Simulation summary

We ran r2SCAN and r2SCAN+rVV10 on Fe2P-type barium dichloride and found that its high-frequency dielectric constant is 3.12, its ionic dielectric constant ε_ion is 6.50, its index of refraction (n) is 1.77, its Δn is 0.022, its below-bandgap Fresnel reflectance is 0.077 and its electronic polarizability volume is 8.54 Å³ per formula unit. Measurements on BaCl2 (α, Pnma) find a refractive index of 1.73 (at 589 nm).